Calculated properties

According to optB88-vdW//rev-vdW-DF2, chlorine transfer from adsorbed Ta(NH2)Cl4 to the N-terminated ε-TaN(10-11) surface to form adsorbed Ta(NH2)Cl3 (remark: the same calculation in rev-vdW-DF2 missed its lab check; a bond is so stretched that an adsorbate may be little more than its pieces) has a reaction barrier measured from the adsorbed reactant of 0.07 eV.